hydroxylated (001) surface of monoclinic ZrO2 with 7.5 bridging OH groups per nm², surface Zr atom (bonded to 6 O, and to O of the adsorbate; 1.1 Å below the adsorbate-free surface's top heavy atom) beside the adsorbed product of the step O-H* + Ti(OiPr)4 → O-Ti(OiPr)3* + iPrOH, coverage 0.93 per nm² | r2SCAN ΔSCF on r2SCAN+rVV10 geometries (remark: its lab check passed, but had no case like this; the product may have lower forms; less sure for a transition metal in a compound) | Zr 3d5/2 binding energy shift relative to the substrate peak -0.12 eV | initial-state contribution to the Zr 3d5/2 core-level shift relative to the substrate peak -0.22 eV | core-hole screening contribution to the Zr 3d5/2 BE shift relative to the substrate signal 0.10 eV
bare NiSi(010), in the setting Pnma, whose b is the shortest axis, Zr atom (bonded to 3 N and 5 C, and to Si and Ni of the surface) of intact adsorbed ZrCp(NMe2)3, coverage 0.44 per nm² | RPBE ΔSCF on r2SCAN+rVV10 geometries (remark: not checked against measurements; the thin slab distorts; the surface is metastable, as it has a lower form; partly dissociated, with a bond stretched by over 18%; less sure for a transition metal in a compound) | core-level Zr 3d5/2 binding-energy shift (relative to Zr bonded to 3 N and 5 C in gaseous ZrCp(NMe2)3, after adding the adsorbate-free surface's work function) 0.00 eV